{"compound": "trigonal AcRuCoO6 (actinium ruthenium cobalt oxide)", "space_group": "P-31c, #163", "method": "r²SCAN", "net moment [μB/atom]": 0.2}
{"compound": "orthorhombic W-Co-Pt compound W2CoPt", "space_group": "Pmmm, #47", "system": "on the lattice of W2IrPt", "method": "WC", "net moment [μB/atom]": 0.1}